HSE06 hybrid DFT predicts that neutral interstitial selenium in Pt4SSe5Te2 (P1, #1) (simulation box of 24 atoms) has a DOS near EF (about ±0.4 eV) of 0.185 states/eV per atom.
SOGGA gives cadmium at the indium position in Ba2InGa3Ge4 (P-4m2, #115) (1 of 4 replaced) a DOS near EF (about ±0.4 eV) of 0.355 states/eV per atom.
HISS predicts that Sc5GeS5 (C2/m) has a DOS near EF (about ±0.4 eV) of 0.175 states/eV per atom.
r2SCAN meta-GGA gives a neutral nickel monovacancy in Ir3Ni (Pmmm, #47) (simulation box of 32 atoms) a DOS near EF (about ±0.4 eV) of 1.086 states/eV per atom.